We ran MACE-MPA-0 (machine-learned potential) on the point defect Zr(Ti) in S₂Se₄Sn₂Ti [P3̄m1, trigonal] (site fraction 1/4) (remark: doubtful: it includes the strain energy of another functional's geometry) and found that its substitution energy is -0.74 eV.
When the point defect Te(S) (site 2 of 3) in Cu₂S₃SeSnZn [P1, triclinic] (site fraction 1/12) is calculated with r²SCAN+D3(BJ) (remark: doubtful: it includes the strain energy of another functional's geometry), the substitution energy is 1.06 eV.
When the point defect Hg(Ga) in Au₂GaSr₅ [Fmmm, orthorhombic] (site fraction 1/4) is calculated with LDA (remark: doubtful: it includes the strain energy of another functional's geometry), the substitution energy is -0.59 eV.
We ran MACE-MPA-0 (machine-learned potential) on the point defect Co(Al) in AlNY₃ [Pm3̄m, cubic] (site fraction 1/7) and found that its substitution energy is 2.14 eV.
We ran HSE06 on the point defect Br(F) (2-fold site) in F₅SrY [C2/c, monoclinic] (site fraction 1/20) and found that its substitution energy is 3.83 eV.
When the point defect Hg(Cd) in CdGeYb [P31m, trigonal] (site fraction 1/9) is calculated with PBEsol, the substitution energy is -0.03 eV.
When Al substituting for Mg in Mg2LaPd [Cmcm] (1 in 12) is calculated with PBEsol, the substitution energy is -0.47 eV.
When the point defect Ge(As) (site 1 of 2) in Al₂As₃Ga₂Sb [Cmm2, orthorhombic] (site fraction 1/12) is calculated with WC (remark: doubtful: it includes the strain energy of another functional's geometry), the substitution energy is 1.23 eV.
When the point defect Cl(B) (site 1 of 3) in B₄Ta₃W₃ [Cm, monoclinic] (site fraction 1/12) is calculated with PBEsol, the substitution energy is 5.23 eV.
When B substituting for Al (site 1 of 5) in InGa2Al5As8 [Cm] (1 in 10) is calculated with PET-OMAD-S+D3(BJ) (machine-learned potential), the substitution energy is 1.79 eV.
When the point defect Ge(As) (8-fold site) in As₃Ca₆O₂ [Fmmm, orthorhombic] (site fraction 1/9) is calculated with LDA (remark: doubtful: it includes the strain energy of another functional's geometry), the substitution energy is 2.25 eV.
We ran r2SCAN on the point defect P(C) (next to 4 Si) in C₂Ge₃Si₁₁ [P1, triclinic] (site fraction 1/4) and found that its substitution energy is -1.39 eV.